DFT results

Formula, System, Functional, Remark, Result
clean m-HfO₂(-111), "recoil ejection of O from the surface, PKA: O with 4 O–Hf bonds to the surface, depth from topmost atom: 1.94 Å, direction: outward normal, cell: 1.31 nm², temperature: 0 K", RPBE on r2SCAN geometries, not checked against measurements, frozen-atom removal energy (to take neutral O far away with every atom frozen) 8.63 eV
clean Si(100)-p(2×2) buckled-dimer surface after addition of 1.7 Br atoms per nm², "recoil ejection of Br from the surface, momentum imparted along the outward normal to the topmost atom, Br, held to the surface by 1 Br-Si bond, 1.18 nm² surface cell at 0 K", PBEsol on r2SCAN geometries, the same calculation in r2SCAN missed its lab check on differences between elements' cohesive energies, frozen-atom removal energy (to take neutral Br far away with every atom frozen) 3.81 eV